First-principles data

We ran PBEsol on the band of the Si-O stretch of O bonded to Hf and Si (mixed with the bend of OH bonded to Hf and Si; the higher in wavenumber of 2 such; one mode per cell) at the reacting site after the step O-H* + O-Hf(OH)3* → (O)2Hf(OH)2* + H2O (earlier: HfCl4 binds at O-H and loses Cl as HCl, then H2O replaces the grafted group's Cl with OH, releasing HCl (three times)) on amorphous SiO2 surface with 4.1 OH groups per nm² (1.5 nm² cell) (remark: not checked against measurements; one small patch, and a learned potential made the glass; the product may have lower forms) and found that its integrated IR absorption intensity per cell, polarised along the surface normal is 300 km/mol.